At the DFT-PBEsol level, NiCo₃Fe₂ in C2/m shows a formation enthalpy of 0.0 eV/atom.
At the PET-OMat-S (machine-learned potential) level, Hg₄CdSTe₄ in Imm2 shows a VRH shear modulus G of 13.98 GPa, a Young's modulus E in the Hill approximation of 37.00 GPa, a Hill-averaged Poisson ratio of 0.323, a vL (polycrystal) of 2.766 km s⁻¹, a polycrystalline transverse sound velocity of 1.415 km s⁻¹ and a Debye temperature from elastic wave velocities of 144.8 K.